Simulation summary

Mg at the Bi position (Mg_Bi) in Bi2Se6Sr3 (No. 166) was studied in r²SCAN+rVV10, against HSE06's band edges, where its distance of the deepest charge transition level from the closer band edge equals 0.11 eV, its depth of the donor charge transition level from the CBM equals 1.13 eV and its Mg acceptor level above the valence band maximum equals 0.11 eV.